Simulation summary

compound; space group; system; method; calculated Eg [eV]
9R-BaRuO3; R-3m; -1.6% uniaxial strain along [0001]; HSE; 0.00
ordered In0.5Al0.25Ga0.25P0.75As0.25; Cm, No. 8; -; HSE; 1.76